With HSE12s, we obtain for the (010) surface of Sr3Cu2Ge3 [Cmcm] (11.4 Å film) a N(E) within ~0.2 eV of E$_{F}$ of 0.608 states/eV per atom. With GGA-PBEsol, we obtain for a neutral Ac interstitial in actinium cobalt chloride Ac$_{4}$CoCl$_{5}$ [#12] (30-atom host supercell) a N(E) within ~0.4 eV of E$_{F}$ of 0.516 states/eV per atom, an electron spin polarization in an energy window around E$_{F}$ of 3.21 % and a largest single-site spin moment (m$_{max}$) of 0.093 μB. Calculations on intermetallic Pd$_{2}$Au$_{2}$Al [#139] with GGA-PBEsol (remark: without LO-TO splitting) yield a maximum zone-center phonon frequency (no LO-TO splitting) of 326 cm^-1. Calculations on Bi on the Mn site in B2 MnPd [#221] (sublattice concentration 1/16) with N12 (remark: doubtful: it includes the strain energy of another functional's geometry) yield a substitutional energy of -0.11 eV. With r²SCAN, we obtain for Li on the Ge site in A15 Nb$_{3}$Ge [#223] (sublattice concentration 1/8) a lattice parameter a of 5.150 Å, a ⟨d$_{NN}$⟩ (dopant site, 12-fold coordination) of 2.920 Å and a relative change in mean atomic volume of 0.173 %. With LDA, we obtain for Zr2Co2Al [Immm] (remark: doubtful: it includes the strain energy of another functional's geometry) an enthalpy of formation of -0.53 eV atom⁻¹. Calculations on a neutral Sr interstitial in strontium iridium rhodium oxide SrIrRhO$_{6}$ [#149] (27-atom host supercell) with GGA-PBEsol yield a N(E) within ~0.4 eV of E$_{F}$ of 0.586 states/eV per atom, an electron spin polarization in an energy window around E$_{F}$ of 1.40 %, a M$_{tot}$ per cell of 1.682 μB and a largest single-site spin moment (m$_{max}$) of 0.454 μB. With HSE, we obtain for intermetallic LaNiCu$_{2}$ [#160] a N(E) within ~0.4 eV of E$_{F}$ of 0.434 states/eV per atom.